MgTi3Pt4 (R-3m) by SevenNet-0 (machine-learned potential) => ΔE_f -0.94 eV per atom
CuCPS (R3m), ordering with R3m symmetry, 55% of pairs unlike by r²SCAN => ΔE_f 0.43 eV per atom
Hf3B2 (P4/mbm) by optB88-vdW (remark: doubtful: it includes the strain energy of another functional's geometry) => ΔE_f -0.55 eV per atom
LaAgGa2Al (I-4m2) by BEEF-vdW => ΔE_f -0.48 eV per atom